First-principles data

crystal; system; method; remark; s-channel spin population in the atom's projector augmented-wave sphere [electrons]; on-site p spin magnetisation within the PAW radius [electrons]; d component of the site-projected spin magnetisation (PAW sphere) [electrons]
InGaZnO4 (amorphous); "In atom (neighbours O at 2.09, 2.11, 2.17, 2.19 and 2.24 Å; nearest metal Ga at 2.93 Å; 2.75 Å from the defect) at interstitial H (charge 0; as H on metal; nearest metals Zn at 1.7 Å, Ga at 2.4 Å, In at 2.7 Å, Zn at 2.8 Å and Ga at 2.9 Å)"; HSE06 on r2SCAN geometries; "a learned potential made the glass; the structure isn't a minimum in HSE06; this form is never the stable one in HSE06"; -0.002; -0.002; -0.001